First-principles data

DFT (r2SCAN) run on InTe, sheet finished: ionisation energy = 5.65 eV